compound  space group  theory  result
NbPtAg3Pd  Pm, #6  r2SCAN  ρ_calc 12.07 g/cc; mean nearest-neighbor separation 2.748 angstrom; mean interatomic distance between palladium and its 12 nearest neighbouring atoms 2.852 angstrom; mean interatomic distance between silver and its 12 nearest neighbouring atoms 2.875 angstrom
HfSn3S8  R-3m, #166  r2SCAN  ρ_calc 4.643 g/cc; mean nearest-neighbor separation 2.567 angstrom; lattice parameter a 7.381 angstrom; unit cell dimension c 17.99 angstrom; mean interatomic distance between tin and its 6 nearest neighbouring atoms 2.577 angstrom; mean interatomic distance between hafnium and its 6 nearest neighbouring atoms 2.564 angstrom
FeCu2Pt2Pd4  Imm2, #44  r2SCAN  ρ_calc 13.04 g/cc; mean nearest-neighbor separation 2.628 angstrom; lattice parameter a 3.866 angstrom; unit-cell parameter b 8.159 angstrom; unit cell dimension c 8.061 angstrom; mean interatomic distance between platinum and its 12 nearest neighbouring atoms 2.706 angstrom
Li4Sr4AsP3  Pm  PBEsol  ρ_calc 3.530 g/cc; mean nearest-neighbor separation 2.763 angstrom; lattice parameter a 7.421 angstrom; unit-cell parameter b 4.397 angstrom; unit cell dimension c 7.874 angstrom; conventional unit cell angle β 90.16 degrees
WMo3P6SbAs  Cm, #8  r2SCAN  ρ_calc 7.457 g/cc; mean nearest-neighbor separation 2.345 angstrom; lattice parameter a 11.51 angstrom; unit-cell parameter b 3.206 angstrom; unit cell dimension c 10.31 angstrom; conventional unit cell angle β 91.41 degrees
TaTi2Mo5  P4_2/mmc, #131  r2SCAN  ρ_calc 9.902 g/cc; mean nearest-neighbor separation 2.737 angstrom; lattice parameter a 6.326 angstrom; unit cell dimension c 6.339 angstrom; mean interatomic distance between titanium and its 8 nearest neighbouring atoms 2.737 angstrom
Sc6GeTe3S2  C2  r2SCAN  ρ_calc 4.932 g/cc; mean nearest-neighbor separation 2.674 angstrom; lattice parameter a 6.893 angstrom; unit-cell parameter b 11.97 angstrom; unit cell dimension c 6.854 angstrom; conventional unit cell angle β 110.0 degrees
Sr4Pd3Au5Sn2Ge6  Fmm2, #42  r2SCAN  ρ_calc 8.918 g/cc; mean nearest-neighbor separation 2.730 angstrom; lattice parameter a 8.966 angstrom; unit-cell parameter b 8.977 angstrom; unit cell dimension c 21.54 angstrom; mean interatomic distance between palladium and its 4 nearest neighbouring atoms 2.588 angstrom
Cu4P4As3N5  P1  r2SCAN  ρ_calc 5.107 g/cc; mean nearest-neighbor separation 1.857 angstrom; lattice parameter a 5.248 angstrom; unit-cell parameter b 5.796 angstrom; unit cell dimension c 7.337 angstrom; mean interatomic distance between nitrogen and its 2 nearest neighbouring atoms 1.653 angstrom
Ni2Pd2Cu  Cmcm  PBEsol  ρ_calc 10.57 g/cc; mean nearest-neighbor separation 2.571 angstrom; lattice parameter a 3.682 angstrom; unit-cell parameter b 18.47 angstrom; unit cell dimension c 3.638 angstrom; mean interatomic distance between palladium and its 12 nearest neighbouring atoms 2.601 angstrom
LaTa2SiGeC  P4mm, #99  r2SCAN  ρ_calc 9.497 g/cc; mean nearest-neighbor separation 2.372 angstrom; mean interatomic distance between silicon and its 5 nearest neighbouring atoms 2.632 angstrom; mean interatomic distance between germanium and its 5 nearest neighbouring atoms 2.706 angstrom
Sr4Zn3HgO8  R-3m  HSE06  ρ_calc 4.664 g/cc; mean nearest-neighbor separation 1.980 angstrom; lattice parameter a 7.680 angstrom; unit cell dimension c 18.30 angstrom; mean interatomic distance between zinc and its 2 nearest neighbouring atoms 1.760 angstrom; mean interatomic distance between mercury and its 2 nearest neighbouring atoms 1.955 angstrom